DFT results

lithium titanyl phosphate (space group #2) by DFT (r2SCAN) → electron effective mass at 14° from [101] 4.8 m_0, electron effective mass at 10° from [1−1−1] 6.7 m_0, electron effective mass at 22° from [110] 9.0 m_0
gadolinium scandate (space group #74) by DFT (r2SCAN) → electron effective mass along a 16 m_0, m_e* along b 21 m_0